## ZrNb3CN3 (P3m1, No. 156)
HSE results
remark: doubtful: it includes the strain energy of another functional's geometry
formation energy per atom: -1.22 eV per atom

## TaNb5B8 (C2, No. 5)
HSE03+SOC results
remark: doubtful: it includes the strain energy of another functional's geometry
mixing energy relative to Ta3B4 and Nb3B4 in the Immm structure: -4.026 meV/atom

## Au9Ga2Bi (P6/mmm, No. 191), Si substitutional on Ga (Si(Ga)), 1-in-6 replacement
r²SCAN results
substitutional energy: 0.82 eV

## Ca2Rh3Zn (R-3m, No. 166)
HSE results
density of states within about 0.4 eV of the Fermi energy: 0.427 states/eV per atom

## LaOH (R-3m, No. 166), (11-20) facet, 4.0 Å thick
TASK results
valence band maximum below the vacuum level: 4.59 eV

## Ba2NiSi3 (P-62m, No. 189), Ga substitutional on Si (Ga(Si)) (site 1 of 2), 1-in-18 replacement
GGA-PBEsol results
substitutional energy: 0.34 eV

## AgCuSn (F-43m, No. 216), In substitutional on Ag (In(Ag)), 1-in-8 replacement
r²SCAN results
density of states within about 0.4 eV of the Fermi energy: 0.356 states/eV per atom

## Hf3Zr2S5Se5 (Cm, No. 8)
DFT-LDA results
remark: doubtful: it includes the strain energy of another functional's geometry
formation energy per atom: -1.59 eV per atom